Simulation summary

Within r²SCAN+SOC, the neutral Al vacancy (next to 6 Al, 3 Ta and 3 W) in Ta₂WAlC₂ in P3m1 (48 atoms/cell) is found to have a near-Fermi-level density of states (DOS, window half-width ≈ 0.4 eV) of 0.318 states/eV per atom.
Mg₂La₈Ag₄ZnCu in P2/m was studied in r²SCAN+D4, where its near-Fermi-level density of states (DOS, window half-width ≈ 0.4 eV) equals 0.967 states/eV per atom.